DFT (r2SCAN) gives Cd_Ge in Hf2Ge (I4/mcm) (1 in every 8 substituted) a density of states within about 0.4 eV of the Fermi level of 0.514 states/eV per atom. r²SCAN+rVV10+SOC gives CuYSi (P4/nmm) a density of states within about 0.4 eV of the Fermi level of 0.341 states/eV per atom. SG4 gives V_W (q = 0) (site 3 of 4) in WTa (P-1) (32 atoms/cell) a density of states within about 0.4 eV of the Fermi level of 0.777 states/eV per atom. HISS gives Nb2Ta3Hf2C7 (I4mm) a density of states within about 0.4 eV of the Fermi level of 0.226 states/eV per atom. r²SCAN+SOC predicts that Sc3Y3P2As3Sb (Cm) has a density of states within about 0.4 eV of the Fermi level of 0.115 states/eV per atom. MS-B86bl predicts that Mo2ZrSiC4 (P3m1) has a density of states within about 0.4 eV of the Fermi level of 0.361 states/eV per atom. optPBE-vdW predicts that a neutral Pd-on-Au antisite in Pd2AuBi4 (R-3m) (28-atom cell) has a density of states within about 0.4 eV of the Fermi level of 0.468 states/eV per atom. DFT-PBEsol predicts that Ca_i (q = 0) in CaBa3 (Fm-3m) (32 atoms/cell) has a density of states within about 0.4 eV of the Fermi level of 1.528 states/eV per atom. DFT (LDA) predicts that Pb2Ru (I4/mcm) has a density of states within about 0.4 eV of the Fermi level of 0.901 states/eV per atom. DFT (LDA) gives V_In (q = 0) (11-fold site) in In9Zr2 (P-3) (33 atoms/cell) a density of states within about 0.4 eV of the Fermi level of 0.432 states/eV per atom. DFT (LDA) gives Se_Te in FeY6Te2 (P-62m) (1 in every 6 substituted) a density of states within about 0.4 eV of the Fermi level of 1.133 states/eV per atom, a spin polarisation near the Fermi level of -0.57 %, a net spin moment of the cell of 1.274 μB and a largest spin moment on one atom of 0.788 μB. r²SCAN+SOC predicts that C_N (next to 3 Hf and 3 Zr) in NbZr2HfN4 (R-3m) (x_C = 6.25%) has a density of states within about 0.4 eV of the Fermi level of 0.295 states/eV per atom. v2-sregTM predicts that Ag6Pt7 (R-3m) has a density of states within about 0.4 eV of the Fermi level of 0.513 states/eV per atom. DFT (r2SCAN) gives NiMg11Sr (P-1) a density of states within about 0.4 eV of the Fermi level of 0.483 states/eV per atom. DFT (r2SCAN) predicts that Ni4CoFeS8 (I-4m2) has a density of states within about 0.4 eV of the Fermi level of 0.492 states/eV per atom. DFT-PBEsol gives I_Te in Bi4Pt3Te2 (P31m) (1 in every 6 substituted) a density of states within about 0.4 eV of the Fermi level of 0.448 states/eV per atom. PBEsol+SOC predicts that Al_Ru in SrRuO3 (monostrontium ruthenate) (I4/mcm) (x_Al = 12.5%) has a density of states within about 0.4 eV of the Fermi level of 0.493 states/eV per atom, a net spin moment of the cell of 12.2 μB, a largest spin moment on one atom of 1.262 μB and a largest orbital moment on one atom, in size of 0.031 μB. DFT (r2SCAN) gives Al4CuNi2 (C2/m) (remark: doubtful) a density of states within about 0.4 eV of the Fermi level of 0.304 states/eV per atom. r²SCAN+rVV10 predicts that V_Fe (q = 0) (next to 8 Fe) in IrFe3 (Fm-3m) (32 atoms/cell) has a density of states within about 0.4 eV of the Fermi level of 0.479 states/eV per atom, a spin polarisation near the Fermi level of -29.39 %, a net spin moment of the cell of 74.15 μB and a largest spin moment on one atom of 3.166 μB. mBEEF gives AgAu4Pt (Cmmm) a density of states within about 0.4 eV of the Fermi level of 0.300 states/eV per atom. DFT-PBEsol gives V_Se (q = 0) (site 2 of 2) in SnHgCu2Se3Te (Cm) (32 atoms/cell) a density of states within about 0.4 eV of the Fermi level of 0.156 states/eV per atom. r²SCAN+rVV10 predicts that Pd_Co (q = 0) in PdCoCaGe2 (I-4m2) (25 atoms/cell) has a density of states within about 0.4 eV of the Fermi level of 0.454 states/eV per atom, a spin polarisation near the Fermi level of 0.86 %, a net spin moment of the cell of 5.418 μB and a largest spin moment on one atom of 1.367 μB. DFT (r2SCAN) gives Nb_Si (next to 4 Hf and 4 Si) in HfSi2 (hafnium disilicide) (C2/c) (1 in every 20 substituted) a density of states within about 0.4 eV of the Fermi level of 0.324 states/eV per atom. DFT-PBEsol predicts that In2Pd2AgAu (Cm) has a density of states within about 0.4 eV of the Fermi level of 0.356 states/eV per atom.